inverse Heusler Mn₂NiSi (F4̄3m)
functional: DFT (PBEsol)
remark: not the ground state
density of states within about 0.2 eV of the Fermi level: 1.069 states/eV per atom
mean Fermi velocity: 1.498 10⁵ m/s
spin polarisation near the Fermi level: 24.09 %
largest spin moment on one atom: 2.499 μB